Simulation summary

Calculations on an N atom (in C6H18N3O3Zr; bonded to 2 C and Zr, and to Zr of the surface; one of 2 alike) of the adsorbed product of the step O-Zr(NMe2)3* + O3 → O-Zr(NMe2)2(NMeCH2-OOOH)* (earlier: Zr(NMe2)4 binds at O-H and loses NMe2 as HNMe2) on hydroxylated monoclinic ZrO2(-111), with 4.5 bridging OH per nm² (coverage 0.75 per nm²) with PBEsol ΔSCF on r²SCAN+rVV10 geometries (remark: not checked against measurements; the product may have lower forms) yield a N 1s XPS chemical shift referenced to nitrogen bonded to 2 C and Zr in gaseous tetrakis(dimethylamido)zirconium(IV) of -0.07 eV.
With PBEsol ΔSCF on r²SCAN+rVV10 geometries, we obtain for an N atom (bonded to 2 C and Sn, and to Mo of the surface; one of 2 alike) of intact adsorbed Sn(NMe2)4 on Mo(110) (clean surface) (adsorption density 0.89 nm⁻²) (remark: not checked against measurements; at best metastable, as a reacted form is lower) a N 1s core-electron binding energy shift (ΔCEBE) relative to N attached to 2 C and one Sn in gaseous TDMASn, corrected by adding the work function of the surface without adsorbates of -0.59 eV.
With PBEsol ΔSCF on r²SCAN+rVV10 geometries, we obtain for an N atom (in C4H13HfN2O; bonded to 2 C and Hf; one of 2 alike) of the adsorbed product of the step O-Hf(C5H5)(NMe2)2* + H2O → O-Hf(NMe2)2(OH)* + CpH (earlier: HfCp(NMe2)3 binds at O-H and loses NMe2 as HNMe2) on hydroxylated α-cristobalite SiO2(101) (single silanols, 4.9 OH/nm²) (adsorption density 0.61 nm⁻²) (remark: not checked against measurements; the product may have lower forms) a N 1s binding energy shift vs. N bound to 2 C and Hf in HfCp(NMe2)3 vapor of 0.58 eV.
Calculations on an N atom (in C6H18N3Sn; bonded to 2 C and Sn; N-C 1.45 Å, N-Sn 2.06 Å) of reacted Sn(NMe2)4 (split into C6H18N3Sn (on Ru) and C2H6N (on Ru)) on 0.25 ML O(hcp)/Ru(0001)-(2×2) (adsorption density 0.99 nm⁻²) with RPBE ΔSCF on r²SCAN+rVV10 geometries (remark: not checked against measurements; other products may be lower) yield a N 1s core-electron binding energy shift (ΔCEBE) relative to N attached to 2 C and one Sn in gaseous TDMASn, corrected by adding the work function of the surface without adsorbates of -0.67 eV.
With HSE06 ΔSCF on r²SCAN geometries, we obtain for the complex formed by a vacant oxygen site and boron at the silicon position in disilicon dinitride oxide (space group Cmc21, no. 36) (charge +1, atom: N with 1 B at 1.47 Å and 2 Si at 1.74 to 1.75 Å, 1.5 Å from the defect) (remark: such values missed their lab check) a ΔEB(N 1s) relative to the perfect crystal of 0.69 eV.
Calculations on an N atom (bonded to 3 Si at 1.68 to 1.71 Å; 3.6 Å into the amorphous Si3N4 from the interface at the N face (000-1) of GaN) in a stack of slab of GaN with Si3N4-covered polar faces with HSE06 ΔSCF (remark: atoms' shifts narrowly missed their lab check; one small model of the interface; includes this model's interface dipole) yield a N 1s binding energy shift relative to the average inside the GaN layer of -0.21 eV.
With r²SCAN ΔSCF on r²SCAN+rVV10 geometries, we obtain for an N atom (bonded to 2 H and N, and to Si of the surface) of intact adsorbed N2H4 on bare (010) surface of NiSi (space group Pnma, b < a and b < c) (adsorption density 0.89 nm⁻²) (remark: not checked against measurements; the thin slab distorts; the surface is metastable, as it has a lower form; at best metastable, as a reacted form is lower) a N 1s core-level shift relative to N bonded to 2 H and one N in gas-phase N2H4 after adding the work function of the adsorbate-free surface of 0.29 eV, an initial-state part of the N 1s XPS chemical shift relative to nitrogen with 2 H and one N as bonded neighbors in N2H4 vapor (work function of the surface before adsorption added) of 3.72 eV and a ΔBE_final-state(N 1s) relative to N bonded to 2 H and N in N2H4(g) after adding Φ of the adsorbate-free surface of -3.43 eV.
Calculations on an N atom (in C8H25HfN4; bonded to 2 C and Hf) of reacted Hf(NMe2)4 (turned into C8H25HfN4 (with H from the slab, on O)) on (0001) face of SiC (4H polytype) bearing one OH per uppermost Si atom (adsorption density 1.02 nm⁻²) with PBEsol ΔSCF on r²SCAN+rVV10 geometries (remark: not checked against measurements; an idealized termination; other products may be lower) yield a N 1s ΔBE (ref.: N bound to 2 C and 1 Hf in gaseous Hf[N(CH3)2]4) of -0.66 eV.
Calculations on an N atom (bonded to 1 H at 1.00 Å, 1 Al at 1.91 Å and 2 Ga at 1.97 Å; bonded to the added H; 6.4 Å into the Al0.25Ga0.75N from the interface at the Ga face (0001) of GaN) at interstitial H (charge +1; 5.4 Å into the Al0.25Ga0.75N from the interface at the Ga face (0001) of GaN) in a stack of coherent epitaxial film of Al0.25Ga0.75N on the (0001) surface of GaN with PBEsol ΔSCF on HSE06 geometries (remark: atoms' shifts narrowly missed their lab check; one small model of the interface; the alloy is an ordered stand-in) yield a defect-induced shift in the N 1s binding energy of the same atom of 1.12 eV, a contribution of initial-state effects to the nitrogen 1s XPS shift compared with the same atom without the defect of 0.74 eV and a N 1s ΔBE, final-state part (with defect minus without, same atom) of 0.38 eV.
Calculations on an N atom (bonded to 4 Si at 1.83 to 1.95 Å; 5.4 Å from the defect's centre; 0.6 Å into the amorphous Si3N4 from the interface) at a Si vacancy with added 2 H (charge +1; spin moment 1 μB; 3.8 Å into the Si from the interface) in a stack of Si(001) with an overlayer of Si3N4 with r²SCAN ΔSCF on HSE06 geometries (remark: atoms' shifts narrowly missed their lab check; one small model of the interface; the mean of any spin-split line) yield a defect-induced shift in the N 1s binding energy of the same atom of 1.72 eV.
Calculations on an N atom (bonded to 2 Al at 1.91 Å and 2 Ga at 1.97 Å; 1.0 Å into the Al0.5Ga0.5N from the interface at the Ga face (0001) of GaN) in a stack of coherent epitaxial film of Al0.5Ga0.5N on the (0001) surface of GaN with PBEsol ΔSCF on HSE06 geometries (remark: atoms' shifts narrowly missed their lab check; one small model of the interface; the alloy is an ordered stand-in; includes this model's interface dipole) yield a N 1s binding energy shift relative to the average inside the GaN layer of -0.01 eV, a nitrogen 1s binding energy shift excluding final-state effects, measured from the average line inside the GaN of -0.24 eV and an electronic relaxation contribution to the N 1s BE shift from the average over interior nitrogen atoms of the GaN of 0.23 eV.
With RPBE ΔSCF on r²SCAN+rVV10 geometries, we obtain for an N atom (bonded to 2 C and Si) of intact adsorbed SiH3(NiPr2) on bare TiN (100) substrate (adsorption density 0.86 nm⁻²) (remark: not checked against measurements; the hole is probably overscreened in this small cell) a N 1s CLS (reference: N bonded to 2 C and Si in SiH3(NiPr2) gas, WF of the adsorbate-free surface added) of -1.74 eV.
With r²SCAN ΔSCF, we obtain for the complex formed by interstitial hydrogen and phosphorus at the silicon position in beta-trisilicon tetranitride (charge 0, atom: N with 1 P at 1.73 Å and 2 Si at 1.75 Å, 1.7 Å from the defect) (remark: such values missed their lab check) a N 1s XPS chemical shift vs. the equivalent site in the defect-free crystal of 0.26 eV, a N 1s XPS chemical shift vs. the mean of all nitrogen sites in the defect-free crystal of 0.36 eV, an initial-state component of the nitrogen 1s XPS chemical shift, referenced to the same crystallographic site in the defect-free host of 0.49 eV and a screening contribution to the N 1s binding-energy shift with respect to the corresponding site in the pristine crystal of -0.23 eV.
With PBEsol ΔSCF on r²SCAN+rVV10 geometries, we obtain for an N atom (in C2H6N; bonded to 2 C, and to 2 Rh of the surface) of reacted Ta(NMe2)5 (split into C8H24N4Ta (on Rh) and C2H6N (on Rh)) on Rh(111) (clean surface) (adsorption density 1.01 nm⁻²) (remark: not checked against measurements; other products may be lower) a N 1s core-electron binding energy shift ΔCEBE relative to the mean over non-equivalent N atoms with 2 C and Ta as bonded neighbours in Ta(NMe2)5 vapour, after adding the work function of the surface without the adsorbate of 0.95 eV.
With PBEsol ΔSCF on r²SCAN+rVV10 geometries, we obtain for an N atom (in C6H18N3Sn; bonded to 2 C and Sn; one of 3 alike) of reacted Sn(NMe2)4 (split into C6H18N3Sn (on Si) and C2H6N (on Si)) on silicon (100) surface in the 2×1 reconstruction with one hydrogen atom bonded to each dimer atom (adsorption density 0.85 nm⁻²) (remark: not checked against measurements; other products may be lower) a nitrogen 1s binding energy minus that of nitrogen bonded to 2 carbon atoms and one tin atom in gaseous Sn(NMe2)4 of -1.09 eV.
Calculations on antimony at the nitrogen position in gallium(III) nitride (charge 0, atom: N with 4 Ga at 1.96 to 1.97 Å, 5.1 Å from the defect) with PBEsol ΔSCF on r²SCAN geometries (remark: such values missed their lab check) yield a ΔEB(N 1s) relative to the perfect crystal of 0.05 eV.
With PBEsol ΔSCF on r²SCAN geometries, we obtain for the complex formed by nitrogen at the oxygen position and aluminum at the hafnium position in monoclinic hafnium dioxide (charge +2, on the O site with 3 Hf at 2.04 to 2.14 Å, atom: N with 2 O at 1.43 to 1.47 Å, 1 Al at 1.89 Å and 1 Hf at 2.43 Å, part of the defect) (remark: such values missed their lab check) a N 1s BE shift referenced to the nitrogen-on-oxygen defect with charge -1 of 5.80 eV.
Calculations on an N atom (bonded to 1 H at 1.02 Å and 3 Ga at 1.95 Å; 1.1 Å into the GaN from the interface at the N face (000-1) of GaN) in a stack of Al2O3 on GaN(0001) with HSE06 ΔSCF (remark: atoms' shifts narrowly missed their lab check; one small model of the interface; the glass has partly ordered) yield a N 1s binding energy shift relative to the average inside the GaN layer of 0.91 eV.
With r²SCAN ΔSCF on r²SCAN+rVV10 geometries, we obtain for an N atom (in C10H28N5Ta; bonded to H, 2 C and Ta) of reacted Ta(NMe2)5 (split into C10H28N5Ta (on Ir and O) and 2 × H (on Ir)) on Ir(111) with a quarter monolayer of O adsorbed at fcc hollows in a (2×2) pattern (adsorption density 0.98 nm⁻²) (remark: not checked against measurements; other products may be lower) a N 1s core-electron binding energy shift ΔCEBE relative to the mean over non-equivalent N atoms with 2 C and Ta as bonded neighbours in Ta(NMe2)5 vapour, after adding the work function of the surface without the adsorbate of 2.24 eV, an initial-state part of the N 1s shift (relative to N bonded to 2 C and Ta in gaseous Ta(NMe2)5, the mean over its unlike such atoms, after adding the adsorbate-free surface's work function) of 3.17 eV and a final-state (screening) part of the N 1s shift (relative to N bonded to 2 C and Ta in gaseous Ta(NMe2)5, the mean over its unlike such atoms, after adding the adsorbate-free surface's work function) of -0.93 eV.
Calculations on an N atom (in C8H24N4Ta; bonded to 2 C and Ta, and to Ga of the surface) of the adsorbed product of the step Ta(NMe2)5 → Ta(NMe2)4* + NMe2* on InGaZnO4 (amorphous, bare surface) (adsorption density 0.86 nm⁻²) with PBEsol ΔSCF on r²SCAN+rVV10 geometries (remark: not checked against measurements; one small patch, and a learned potential made the glass; the product may have lower forms) yield a core-level N 1s binding-energy shift (relative to N bonded to 2 C and Ta in gaseous Ta(NMe2)5, the mean over its unlike such atoms) of 1.37 eV.
With PBEsol ΔSCF on HSE06 geometries, we obtain for an N atom (bonded to 1 Al at 1.90 Å and 3 Ga at 1.95 to 1.96 Å; 5.9 Å into the Al0.25Ga0.75N from the interface at the N face (000-1) of Al0.25Ga0.75N) in a stack of slab of Al0.25Ga0.75N with SiO2-covered polar faces (remark: atoms' shifts narrowly missed their lab check; one small model of the interface) a N 1s binding energy shift relative to the average inside the Al0.25Ga0.75N layer of 0.02 eV, a nitrogen 1s binding energy shift excluding final-state effects, measured from the average line inside the Al0.25Ga0.75N of 0.02 eV and an electronic relaxation contribution to the N 1s BE shift from the average over interior nitrogen atoms of the Al0.25Ga0.75N of 0.00 eV.
With PBEsol ΔSCF on r²SCAN+rVV10 geometries, we obtain for an N atom (in C3H9AlNO; bonded to 2 H and Al; accepting an H bond from N, donating an H bond to N) of the adsorbed product of the step N-AlMe(OiPr)* + NH3 → N-Al(NH2)(OiPr)* + CH4 (earlier: AlMe2(OiPr) monomer binds at N-H and loses Me as CH4) on AlN(10-10), with one NH2 on each top Al and one H on each top N (coverage 1.08 per nm²) (remark: not checked against measurements; the product may have lower forms) a XPS chemical shift of N 1s vs. N bonded to 3 H in NH3(g) of -3.68 eV.
With HSE06 ΔSCF on r²SCAN geometries, we obtain for Si on B's site in h-BN (space group P63/mmc) (at the measured lattice, charge +1, atom: N with 3 B at 1.53 Å and 1 Si at 1.96 Å, 2.0 Å from the defect) (remark: such values missed their lab check) a ΔEB(N 1s) relative to the perfect crystal of 2.62 eV.
Calculations on an N atom (bonded to 2 C and Si) of intact adsorbed SiH2(NMe2)2 on amorphous Al2O3 with 7.2 OH groups/nm² (adsorption density 0.90 nm⁻²) with PBEsol ΔSCF on r²SCAN+rVV10 geometries (remark: not checked against measurements; one small patch, and a learned potential made the glass; the surface is metastable, as it has a lower form) yield a core-level N 1s binding-energy shift (relative to N bonded to 2 C and Si in gaseous SiH2(NMe2)2) of 0.29 eV.